Calculated properties

C<sub>14</sub>H<sub>14</sub>F<sub>2</sub>N<sub>2</sub>OZn [P-1] by evGW0@r²SCAN → computed band gap 4.29 eV